When a sheet of VS2 (space group R-3m) (1 layer) is calculated with r2SCAN (remark: doubtful: it includes the strain energy of another functional's geometry), the E_form is -0.98 eV atom⁻¹. When the Cl_{S} defect (site 5 of 7) in Mo2W2S7Te (space group P3m1) (1-in-21 replacement) is calculated with GFN1-xTB (tight binding) (remark: doubtful: it relaxed to a cell whose proportions differ from the given one's by over 8%), the theoretical largest gap near EF is 0.505 eV and the theoretical ε(lowest unoccupied) − ε(highest occupied) is 0.000 eV. When HfAl2CdO6 (space group P-3m1) is calculated with PBE, the electron band mass is 0.33 mₑ. We ran PBE on SrCu2O2 (space group Fddd) and found that its unit-cell parameter a is 7.852 Å, its lattice parameter b is 7.854 Å and its lattice parameter c is 9.862 Å. We ran PBE+D3(BJ) on WMoS4 (space group Cm) and found that its mean layer spacing is 6.010 Å. We ran LDA on a neutral O vacancy (site 4 of 4) in Mg4CdCuO6 (space group P2/m) (24-atom cell) and found that its mean radial displacement of the defect's first coordination shell (positive outward) is 0.175 Å and its maximum host-atom displacement is 0.224 Å. We ran PBEsol on the V_{Zn}[0] defect in β-Zn2BaAs2 (25-atom supercell) (remark: doubtful) and found that its density of states within about 0.4 eV of the Fermi energy is 0.288 states/eV per atom. When the (0001) face of Hf3Sb (space group P63/mmc) (film 5.2 angstroms in thickness) is calculated with PBEsol (remark: doubtful: it includes the strain energy of another functional's geometry), the E_surf is 1.40 J/m^2. When V3Bi2 (space group R-3m) is calculated with LDA, the volume per atom is 18.2 A^3/atom. When AlTlF4 (space group I4/mcm) is calculated with HSE06@PBE, the theoretical largest gap near EF is 5.508 eV and the theoretical ε(lowest unoccupied) − ε(highest occupied) is 5.508 eV. When the V_{Sc}[0] defect in cubic ScN (54-atom supercell) is calculated with PBEsol (remark: doubtful), the total spin moment per cell is 0.001 Bohr magnetons and the maximum local spin moment is 0.000 Bohr magnetons. We ran PBE on the (100) surface of GaBi (space group P4/nmm) (7.0 Å film) and found that its nearest-neighbor distance averaged over all atoms is 2.881 Å, its film thickness (nucleus to nucleus) is 4.769 Å and its minimum nearest-neighbour distance is 2.858 Å. When Sn3Rb (space group P63/mmc) is calculated with PET-MAD-S 1.6 (machine-learned potential), the volume per atom is 37.1 A^3/atom. When InGaYN3 (space group Cc) is calculated with PBE, the compression modulus is 130 GPa. We ran PBEsol on the (11-20) face of InBP2 (space group P3m1) (film 3.6 angstroms in thickness) and found that its EA is 4.46 eV. When TiSi3O8 (space group P3m1) is calculated with PBEsol, the E_form is -2.90 eV atom⁻¹. When chalcopyrite GaCuTe2 is calculated with PET-OMAD-S (machine-learned potential), the E_form is -0.22 eV atom⁻¹. Experiment gives GaCuTe2 (I-42d) a formation enthalpy of -168.2 kJ/mol, or -0.4358 eV/atom. When the Ge_{Si} defect in PdSi (space group P213) (1-in-16 replacement) is calculated with r2SCAN, the ΔE_sub is 0.02 eV. We ran PBEsol on the Ti_{Lu} defect in zircon-type LuPO4 (space group I41/amd) (1-in-6 replacement) and found that its unit-cell parameter a is 6.766 Å, its lattice parameter c is 5.896 Å, its ⟨d⟩ from the doped site to its 8 NNs is 2.212 Å and its change in average atomic volume is -1.779 %. We ran PBEsol on Co2Li (space group P63/mmc) and found that its density of states within about 0.4 eV of the Fermi energy is 1.000 states/eV per atom, its spin polarization around the Fermi energy is -54.91 % and its maximum local spin moment is 1.633 Bohr magnetons. We ran PBE+D3(BJ) on a nanosheet of CdGeI4 (space group Pm) (3 layers thick) and found that its nearest-neighbor distance averaged over all atoms is 3.002 Å, its thickness t measured between outermost atomic centres is 17.30 Å and its mean layer spacing is 6.886 Å. When AlScAs2 (space group R-3m) is calculated with PBE, the density of states within about 0.2 eV of the Fermi energy is 0.193 states/eV per atom and the average vF is 4.766 10⁵ m/s. We ran PBE on the (100) face of NbTiO4 (space group I-4m2) (film 5.9 angstroms in thickness) and found that its density of states within about 0.2 eV of the Fermi energy is 0.317 states/eV per atom, its spin polarization around the Fermi energy is 25.87 % and its maximum local spin moment is 0.168 Bohr magnetons. When a neutral Ga-on-P antisite in GaP (space group R-3m) (under +0.75% of biaxial strain in the (0001) plane, 28-atom cell, Ga-rich) is calculated with PET-OMAD-S (machine-learned potential), the E_f is 0.93 eV.